- (VₓGa₁₋ₓ)₂O₃ (x = 0.125) (R3̄c), randomly mixed alloy: r2SCAN+U site-averaged size of the atomic-sphere spin moment on vanadium 1.52 Bohr magnetons
- HgₓTi₁₋ₓSe (x = 0.867) (F4̄3m), randomly mixed alloy: r2SCAN+rVV10 site-averaged size of the atomic-sphere spin moment on titanium 1.19 Bohr magnetons
- MgₓMn₁₋ₓV₂O₄ (x = 0.5) (I4₁/a), randomly mixed alloy: r2SCAN+U site-averaged size of the atomic-sphere spin moment on manganese 4.01 Bohr magnetons, site-averaged size of the atomic-sphere spin moment on vanadium 1.51 Bohr magnetons
- FeₓMn₁₋ₓSi (x = 0.75) (P2₁3), randomly mixed alloy: r²SCAN site-averaged size of the atomic-sphere spin moment on manganese 2.27 Bohr magnetons, site-averaged size of the atomic-sphere spin moment on iron 1.17 Bohr magnetons, site-averaged size of the atomic-sphere spin moment on silicon 0.08 Bohr magnetons